N dangling bond (backed by two Ga and one Al) with Se in place of the N near the interface of Al2O3 on Al0.25Ga0.75N(0001), 1.3 Å from the Al2O3/N-face Al0.25Ga0.75N(000-1) interface (interface 2), on the Al0.25Ga0.75N side | HISS (remark: one site in one model; not checked against measurements) | passivation reaction energy (negative if exothermic) exchanging atoms with trigonal Se and N2 molecules (Fermi level at mid-gap of Al0.25Ga0.75N): -0.90 eV
aqueous conversion of [Ba(C2O4)(H2O)8] (tricapped trigonal prismatic, singlet, ligand bound by 1 carboxyl O) to [Ba(C2O4)(H2O)7] (dodecahedral, singlet, ligand bound by 1 carboxyl O), balanced by liquid water; ligand, in any protonation state: oxalate | PBE0-D3(BJ)/SMD//B3LYP-D4 with no outer waters (remark: not checked against measurements) | standard ΔG at 25 °C: -12.6 kJ mol⁻¹
near-interfacial V_Al defect with one H atom added, a-Al2O3 on a-InGaZnO4, within non-crystalline Al2O3, 1.8 Å from interface no. 1 | DFT-r2SCAN (remark: one site in one model; includes a wider rearrangement of the stack; not checked against measurements) | E_b(H) at constant q = -2 (vs. free H atom, E_b > 0 means bound): 5.59 eV | E_b(H) at E_F = midgap of a-InGaZnO4 (vs. free H atom, E_b > 0 means bound): 4.74 eV | detachment energy of hydrogen as a free atom when the Fermi level lies at the conduction band edge of amorphous InGaZnO4: 3.98 eV
amorphous In-Ga oxide (In:Ga = 2:1), Ga atom (bonded to 5 O; 3.33 Å from the defect) at an O vacancy holding one H (charge +1; as H on metal; the missing O was bonded to 1 In and 2 Ga; nearest metals In at 1.6 Å, Ga at 1.9 Å, Ga at 3.2 Å, In at 3.2 Å and Ga at 3.3 Å) | LAK on r²SCAN geometries (remark: such values missed their lab check; a learned potential made the glass; includes a lasting rearrangement of the glass) | ⁷¹Ga C_Q: -17.5 MHz
amorphous Ga-Zn oxide (Ga:Zn = 1:2), Zn atom (bonded to 4 O; 3.65 Å from the defect) at an O vacancy with one H 4.0 Å away (charge -1; as H on metal; the missing O was bonded to 1 Ga and 2 Zn; the metals nearest to the vacant site are Zn at 1.4 Å, Zn at 1.7 Å, Ga at 2.1 Å, Ga at 3.1 Å and Zn at 3.2 Å) | DFT-r2SCAN (remark: such values missed their lab check; a learned potential made the glass; metals trap two of the electrons, and in HSE06 such forms are almost never as stable as charge +1) | ⁶⁷Zn quadrupole coupling constant (C_Q): 19.1 MHz | electric field gradient asymmetry parameter: 0.61
amorphous InGaO_x (In/Ga = 1/5), O atom (neighbours Ga at 1.82 Å (which has 4 O), Ga at 1.97 Å (4 O), In at 2.10 Å (5 O); 2.28 Å from the defect) at an O vacancy (charge +2; the missing O was bonded to 1 In and 2 Ga; nearest metals Ga at 2.2 Å, In at 2.3 Å, Ga at 2.7 Å, Ga at 2.9 Å and Ga at 3.3 Å) | HSE06 on r²SCAN geometries (remark: such values missed their lab check; a learned potential made the glass) | ¹⁷O quadrupolar coupling constant C_Q: 7.26 MHz | electric field gradient asymmetry parameter: 0.19
amorphous InGaO_x (In/Ga = 1/1), In atom (bonded to 6 O at 2.09 to 2.28 Å), defect-free quenched configuration #5 | r²SCAN with semicore states (remark: such values missed their lab check, which had only other elements; a learned potential made the glass) | QCC C_Q for In-115: -126 MHz
cadmium telluride (CdTe), substitutional ruthenium impurity at the cadmium site, total magnetization (μB): 1 for q = +1, 2 for q = 0, metastable minimum for q = 0 | HSE06 + one-dimensional multiphonon theory (remark: from an extrapolated curve; such values missed their lab check badly, and real capture can be far faster) | hole capture cross section by direct multiphonon emission at room temperature for the defect in charge state 0: 9.3e-16 cm² | hole capture cross section by direct multiphonon emission at 150 K for the defect in charge state 0: 9.4e-17 cm² | hole capture cross section by direct multiphonon emission at 450 K for the defect in charge state 0: 2e-15 cm² | nonradiative hole capture coefficient at room temperature, direct multiphonon emission, for a centre initially in charge state 0: 1.2e-08 cm³/s | local Arrhenius activation energy of the cross-section for capturing a hole at charge 0, near 300 K: 0.06 eV
the reaction CNH* → CN* + H* on Al/Ru-terminated RuAl(110) | optB88-vdW//rev-vdW-DF2 (remark: not checked against measurements) | reaction energy at infinite separation of the adsorbed species: -0.19 eV
Zn at the coherent Cu(111)–2 ML h-BN interface, Γ = 1/0.66 atoms/nm², 1:1 interface supercell, twisted by 0°, BN lattice strained 0.7% and 0.7% | r²SCAN+rVV10 (remark: not checked against measurements; an idealized interface, with no sites tried inside the BN) | segregation energy at the preferred site with respect to the substitutional position in bulk Cu (negative = exothermic): -0.19 eV
bare GaN(10-10) surface, C atom (bonded to 3 H and C; C-C 1.53 Å; one of 3 alike) of intact adsorbed SiH3(NiPr2), adsorbed at an areal density of 1.01/nm² | HSE06 ΔSCF on r²SCAN+rVV10 geometries (remark: its lab check passed, but had no case like this; at best metastable, as a reacted form is lower) | E_B(C 1s) (adsorbate-free surface E_vac = 0, calibrated to one experimental line): 290.54 eV
polar orthorhombic Hf0.5Zr0.5O2 (space group 29) with cation-site Y at 12.5% and compensating O vacancies on 3.12% of the O sublattice, +2% biaxial strain relative to the polar phase's (001) plane, lowest-energy orientation for this phase, one Hf14Zr14Y4O62 SQS cell | DFT-r2SCAN (remark: not checked against measurements) | smallest pseudocubic lattice constant: 5.037 angstrom | pseudocubic lattice parameter b_pc, with a_pc ≤ b_pc ≤ c_pc: 5.192 angstrom | longest pseudocubic lattice constant: 5.378 angstrom
perovskite BaTiO3/BaZrO3 (110) superlattice, 3 and 1 cation planes in turn, stress-free, space group Pmm2, pseudocubic axes a ≤ b | DFT-PBEsol (remark: not checked against measurements; the cell is polar, so this may be a frozen ferroelectric's response) | polarization P from ionic displacements and formal charges: 21.0 μC cm⁻²
hexagonal palladium silicide (Pd2Si) (P-62m, hexagonal), lithium diffusing by the vacancy mechanism, on the Pd sublattice, in a pair with one Pd vacancy | PBEsol on r²SCAN geometries (remark: the same calculation in r2SCAN missed its lab check; the whole cell distorts, so it may depend on the cell's size) | diffusion activation energy at constant vacancy concentration: 1.42 eV
gas-phase proton-transfer reaction TiCl3F + HF → TiCl2F2 + HCl | transition-state theory with Eckart tunneling on r²SCAN-D4//ωB97X-D3(BJ) (remark: the same calculation in ωB97M-V missed its lab check on rates) | log10 of the high-pressure-limit rate constant (cm³ molecule⁻¹ s⁻¹) at 100 °C: -15.1 | log10 of the high-pressure-limit rate constant (cm³ molecule⁻¹ s⁻¹) at 200 °C: -14.7 | log10 of the high-pressure-limit rate constant (cm³ molecule⁻¹ s⁻¹) at 300 °C: -14.4 | log10 of the high-pressure-limit rate constant (cm³ molecule⁻¹ s⁻¹) at 400 °C: -14.1
reaction Rh(acac)(cod)* → Rh(CH3C(O)CHC(CH2)O)(cod)* + H* on Rh(211) precovered with 7.9 O per nm², 1.78 nm² cell, acac: acetylacetonate, cod: 1,5-cyclooctadiene | harmonic transition-state theory on r²SCAN+rVV10//rev-vdW-DF2 (remark: the same calculation in rev-vdW-DF2 missed its lab check on clean surfaces' barriers; the surface itself rearranges; the slab's lower magnetic state isn't used; may be too fast, as any rise to the separated fragments isn't counted) | base-10 logarithm of the forward reaction rate constant in s⁻¹ at 200 °C: -1.4 | base-10 logarithm of the forward reaction rate constant in s⁻¹ at 300 °C: 1.1 | base-10 logarithm of the forward reaction rate constant in s⁻¹ at 400 °C: 2.9
clean Al(111), C atom (in C8H13Pt; bonded to 3 H and C) of the adsorbed product of the step Pt(MeCp)Me3 → Pt(MeCp)Me2* + Me*, adsorbed at an areal density of 0.91/nm² | r²SCAN ΔSCF on r²SCAN+rVV10 geometries (remark: its lab check passed, but had no case like this; the product may have lower forms; the hole is probably overscreened in this small cell; a charge-transfer final state, so the main line may lie higher) | C 1s BE (vs. E_F, one-point calibration to experiment): 285.60 eV
hydroxylated β-Ga2O3(010), with 5.8 terminal OH and 5.8 bridging OH per nm², C atom (in C2H6GaO3; bonded to 3 H and Ga) of the adsorbed product of the step O-GaMe2* + O3 → O-GaMe(OOOMe)* (earlier: GaMe3 binds at O-H and loses Me as CH4), coverage 0.73 per nm² | r²SCAN on r²SCAN+rVV10 geometries (remark: the product may have lower forms) | ground-state q_Bader(C): -0.41 e | net Bader charge of the core-ionized carbon atom, core-hole charge included: -1.23 e | extra electrons in the adsorbate's Bader volumes with the core hole relative to the ground state (overestimate of charge transfer): 0.19
bare InP(110) surface, O atom (bonded to H and O, and to In of the surface) of intact adsorbed H2O2, adsorbed at an areal density of 0.68/nm² | r²SCAN ΔSCF on r²SCAN+rVV10 geometries (remark: its lab check passed, but had no case like this; at best metastable, as a reacted form is lower; less sure, as electrons probably drifted into a level that the hole pulls down) | E_B(O 1s) (adsorbate-free surface E_vac = 0, calibrated to one experimental line): 538.67 eV
aluminum nitride (AlN), pair made of a substitutional sulfur impurity at the nitrogen site and a substitutional boron impurity at the aluminum site, q = -1, point group Cs | HSE06 at r²SCAN's lattice | average distance between the defect B and its 3 neighbouring N atoms in a supercell of 72 lattice sites sampled at a single k-point: 1.679 angstrom
amorphous In-Ga-Zn oxide (In:Ga:Zn = 2:3:1), In atom (bonded to 6 O; 3.78 Å from the defect) at an O vacancy holding one H (charge +1; as H on metal; the missing O was bonded to 2 In and 2 Ga; nearest metals In at 2.1 Å, Ga at 2.2 Å, Ga at 2.4 Å, In at 2.5 Å and Zn at 2.9 Å) | DFT-r2SCAN (remark: not checked against measurements; a learned potential made the glass; without the cell's charged background, about 0.2 eV higher per unit of positive charge; with the core hole its sign may differ) | initial-state In 1s core-level binding energy shift relative to the In average in the defect-free film: -0.15 eV | change in the atom's initial-state In 1s binding energy on introducing the defect: -0.01 eV
(-111)-oriented monoclinic HfO2 after surface hydroxylation (2.3 × 10¹⁴ terminal and 2.3 × 10¹⁴ bridging OH groups/cm²), C atom (bonded to H and 2 C; one of 5 alike) of intact adsorbed benzaldehyde, adsorbed at an areal density of 0.76/nm² | r²SCAN ΔSCF on r²SCAN+rVV10 geometries (remark: not checked against measurements) | core-level C 1s binding-energy shift (relative to C bonded to H and 2 C in gaseous benzaldehyde, a mean over 5 such atoms): -0.07 eV | initial-state part of the C 1s shift (relative to C bonded to H and 2 C in gaseous benzaldehyde, a mean over 5 such atoms): 0.92 eV | final-state (screening) part of the C 1s shift (relative to C bonded to H and 2 C in gaseous benzaldehyde, a mean over 5 such atoms): -0.99 eV
the reaction AlH(CH3)2* → AlH(CH3)* + CH3* on Al-terminated Al3Ta(110) precovered with 7.2 Br per nm², 1.4 nm² cell | optB88-vdW//rev-vdW-DF2 (remark: the same calculation in rev-vdW-DF2 missed its lab check on clean surfaces' barriers; the layer has a lower arrangement that the search missed; the surface itself rearranges; counts from the reactant's rearranged layer; the top may be too high, as its layer is in a higher form than the reactant's; may include a further rebuilding of the surface; it binds differently on the clean surface) | change in apparent activation energy relative to the clean surface, both measured from the gas phase: 0.68 eV
clean Ge0.875Sn0.125(001)-(2×1) surface, pseudomorphically strained to Ge (−1.9% strain), reaction SiH3CH3(g) → SiH2CH3* + H* (dissociative adsorption) at the two atoms of one dimer (bare Ge and bare Ge), surface cell area 2.56 nm² | rev-vdW-DF2//r²SCAN+rVV10 (remark: not checked against measurements; one random arrangement of the alloy) | precursor-state adsorption energy before reaction (negative = bound): -0.40 eV | energy of reaction, from isolated reactants to product: -1.05 eV
tetragonal SrTiO3 (I4/mcm), Ag on Ti's site, net spin 2 μB at charge -1 and 1 μB at charge -2 | HISS (remark: depends on the cell's size; may include a distortion of the host itself; from an extrapolated curve; such barriers missed their lab check, and real ones can be far lower) | classical electron capture barrier at charge -1 from the configuration coordinate diagram: 0.29 eV
Ir self-diffusion along the Σ5 (210)[001] symmetric tilt grain boundary in fcc Ir | DFT-PBEsol (remark: the same calculation in r2SCAN missed its lab check) | total activation energy for diffusion along [001]: 2.82 eV | total activation energy for diffusion along [1-20]: 3.22 eV | change in diffusion activation energy from bulk to boundary (direction of lowest activation energy): -1.89 eV
pristine m-ZrO2(001), ordered monolayer of the alcohol C12H26O (R-OH → RO* + H*, R = dodecyl, H* on a surface anion), 2.48 × 10¹⁴ molecules/cm², 2 per cell | r²SCAN+rVV10 on rev-vdW-DF2 geometries (remark: this kind of calculation missed its lab check; such changes were mostly too negative; the surface may rebuild to a lower form; includes a rearrangement of the surface) | Φ_coated − Φ_uncoated (step in E_vac at zero band bending): -0.80 eV
cubic boron arsenide (F-43m, cubic), pair made of the hydrogen interstitial and a substitutional carbon impurity at the arsenic site, charge 0, C3v symmetry, local vibrational mode: the 3rd highest of 9, shared by the defect's H and C, 2-fold degenerate | DFT-r2SCAN | kinetic energy distribution (KED) fraction for the H atom in the defect: 0.28 | kinetic energy distribution (KED) fraction for the C atom in the defect: 0.26 | largest single-atom fractional contribution to the mode kinetic energy among the 3 B neighbors 1.70 Å away from the C of the defect: 0.14 | mode KE fraction on one B at 1.70 Å from defect C (2nd highest of 3 values): 0.14 | fraction of the mode's kinetic energy on a B atom 1.70 Å from the defect's C atom (3rd largest fraction among 3 such atoms): 0.14
shorted metal-ferroelectric-metal structure of Pca2_1 HfO2(001) with N-terminated TiN(111) as top and bottom electrodes, 8 cation planes thick, rock-salt TiN strained to fit the film, abrupt single-domain model, polarization counted from cubic fluorite, at the interface that the polarization points away from | r²SCAN+rVV10 (remark: not checked against measurements; an electrode reconstructed; the film reconstructed here) | surface density of contacts between the film's O and the electrode's Ti: 8.9 per nm² | minimum distance between O in the film and Ti in the electrode: 1.82 angstrom | mean contact distance between the film's oxygen and the electrode's titanium atoms: 1.99 angstrom | surface density of contacts between the film's Hf and the electrode's N: 1.3 per nm² | minimum distance between Hf in the film and N in the electrode: 2.16 angstrom | mean contact distance between the film's hafnium and the electrode's nitrogen atoms: 2.16 angstrom
rearranged bare (0001)-oriented beta-Si3N4 surface that has adsorbed 0.7 × 10¹⁴ HF molecules/cm², surface unit cell of 1.50 nm² | r²SCAN+rVV10 (remark: from a provisional projection) | bond-averaged H-N ICOHP for added H atoms with N coordination number 1: -8.60 eV | avg. H-N bond order from ICOBI, added H on 1 N: 0.85
amorphous Ta3N5, one He atom, at one cell's bottleneck, in a ring of 4 Ta and 4 N atoms, centred 1.82 Å from the nearest atom of the undisturbed glass, closest contact He to N 2.04 Å | r²SCAN+rVV10 (remark: a learned potential made the glass) | jump length across the barrier: 5.9 angstrom | largest shift in position of a glass atom from before to after the hop: 0.1 angstrom | saddle-point energy of that single hop relative to its higher-energy endpoint (lower-precision settings): 1.19 eV | hopping barrier for that one jump from its deeper minimum, using coarser settings: 1.53 eV
Si2H6* dissociation into SiH3SiH2* and H* on Si-terminated Mo3Si(110) with 17.0 preadsorbed O atoms per nm², 1.35 nm² surface supercell | harmonic transition-state theory on RPBE//rev-vdW-DF2 (remark: the surface itself rearranges; the layer rearranges into a lower form than its reference; it may split as it lands; the layer has a lower arrangement that the search missed; the barrier may be too high, as the path starts above the reactants' lowest state; counts from the reactant's rearranged layer; the top may be too high, as its layer is in a higher form than the reactant's; the search may have missed a lower arrangement of the layer; may include a further rebuilding of the surface; the reactant is unbound in this method, so this means little) | base-10 logarithm of the forward reaction rate constant in s⁻¹ at 200 °C: -34.2 | base-10 logarithm of the forward reaction rate constant in s⁻¹ at 300 °C: -26.1 | base-10 logarithm of the forward reaction rate constant in s⁻¹ at 400 °C: -20.3